Simulation summary

r2SCAN run on Cd2Hg2ZnSe3S2 (Cm), +2% biaxial strain in the (100) plane finished: theoretical smallest direct gap = 0.458 eV
RS-DDH run on Mg2SnO4 (C2/m), -0.75% uniaxial strain along [100] finished: theoretical smallest direct gap = 5.478 eV